DFT-r2SCAN predicts that Mg4ZrSnO8 [No. 10] (under biaxial strain of +3% in the (001) plane) has a lattice parameter a of 5.293 Å, a b of 3.184 Å, a c-axis lattice parameter of 9.721 Å, a mass density of 4.410 g/cm3, an average nearest-neighbor distance ⟨dNN⟩ of 2.047 Å and a smallest first-neighbour distance of magnesium of 2.021 Å.
DFT-PBE gives TiPb2TaO6 [No. 25] a mass density of 9.335 g/cm3, an average nearest-neighbor distance ⟨dNN⟩ of 2.143 Å, a lattice parameter a of 4.032 Å, a b of 8.087 Å, a c-axis lattice parameter of 4.032 Å and a mean bond length between the Ti site and its 6 nearest neighbours of 2.020 Å.
DFT (LDA) predicts that Ta2MoHg [No. 225] has an atomic volume of 17.0 Å³ per atom.
vdW-DF predicts that La2CoSiO6 [No. 123] (remark: doubtful) has a largest atomic spin magnetic moment of 1.320 μB.